According to r²SCAN+U, Y3CuO6(1-10) [P-1] has a surface energy per unit area of 0.96 J m-2. At the r2SCAN level, InGa3N4(31-3) [Cm] shows a surface energy per unit area of 1.68 J m-2. At the r²SCAN+U level, V2SiO4(311) [Fd-3m] shows a surface energy per unit area of 1.91 J m-2. At the r2SCAN level, the (20-3) surface of Ti3W [P21/m] shows a surface energy per unit area of 2.08 J m-2. According to r²SCAN+U+rVV10, triclinic nickel(II) metavanadate(100) has a surface energy per unit area of 0.96 J m-2. At the r2SCAN level, Al2GeTe(102) [I-42d] shows a surface energy per unit area of 0.72 J m-2. At the r2SCAN level, Ta4CoC2(0001) [P6_3/mmc] shows a surface energy per unit area of 2.36 J m-2. According to r2SCAN, the (103) surface of ZrTa2C2 [Immm] has a surface energy per unit area of 2.20 J m-2. According to r2SCAN, a (01-1) slab of aluminium orthovanadate (AlVO4) [P-1] has a surface energy per unit area of 0.60 J m-2. At the r²SCAN+rVV10 level, Mg2CdZn2Te5(10-2) [C2] shows a surface energy per unit area of 0.43 J m-2. At the r2SCAN level, Tc7Ni9(101) [I4/mmm] shows a surface energy per unit area of 2.65 J m-2. According to r2SCAN, Cr8O21(001) [P-1] (remark: may be polar) has a surface energy per unit area of 0.33 J m-2. At the r2SCAN level, ZnInGeAs3(100) [Cm] shows a surface energy per unit area of 0.68 J m-2. According to r²SCAN+rVV10, Tb3As2S(010) [Immm] has a surface energy per unit area of 0.92 J m-2. According to r2SCAN, the (101) surface of tetragonal Na3PS4 [P-421c] (remark: may be polar) has a surface energy per unit area of 0.60 J m-2. At the r2SCAN level, Pr3Rh7Pd2(02-21) [R-3m] shows a surface energy per unit area of 1.81 J m-2.